DFT results

The B_Si–Ni_i complex in elemental silicon-I (charge 0, spin 1/2, about Cs symmetry, nucleus: Si with 1 B at 2.17 Å, 3 Si at 2.38 to 2.42 Å and 1 Ni at 2.54 Å, 2.54 Å from the atom with the most spin) was studied in PBEsol on HSE06 geometries (remark: another electronic state than HSE06's; the isotropic part lacks core polarization), where its isotropic ²⁹Si hyperfine coupling a equals -2.43 MHz and its axial ²⁹Si hyperfine coupling b (A∥ = a + 2b) equals 0.99 MHz. The C_Si–O_C complex in β-carborundum (3C polytype, charge +1, spin 1/2, about C3v symmetry, nucleus: Si with 4 C at 1.87 to 1.92 Å, 2.67 Å from the atom with the most spin, mean of 3 alike) was studied in r2SCAN on HSE06 geometries (remark: the isotropic part lacks core polarization), where its isotropic ²⁹Si hyperfine coupling a equals -49.1 MHz and its axial ²⁹Si hyperfine coupling b (A∥ = a + 2b) equals -3.34 MHz.